First-principles data

## La2Ir3Al9 in Cmcm
r²SCAN results
plasma frequency: 2.95 eV
rms Fermi velocity: 4.03 ×10⁵ m/s
resistivity times mean free path: 24.3 ×10⁻¹⁶ Ω m²
lowest plasma frequency: 2.13 eV
highest plasma frequency: 3.46 eV
resistivity times mean free path along best axis: 18.4 ×10⁻¹⁶ Ω m²

## CaTbCuSe2S in Cmcm
r²SCAN results
formation energy: -1.8 eV per atom